OFR2 gives orthorhombic ordered NbMo₂.₅W₀.₅ [Immm] a density of states within about 0.4 eV of the Fermi level of 0.505 states/eV per atom and an energy of mixing from NbMo3 and NbW3 in the Immm structure of 4.676 meV/atom.
r2SCAN predicts that an Al-for-Sn substitution (4-fold site) in orthorhombic SrMg₂Sn₂ [Cmme] (1 in every 12 substituted) has a density of states within about 0.4 eV of the Fermi level of 0.199 states/eV per atom.